Computed values

Q: What does PBE-D3(BJ) give for SiO2 with the STF topology at 360 K and 8 bar?
A: The lattice energy relative to the quartz form is 10.8 kJ/mol per T.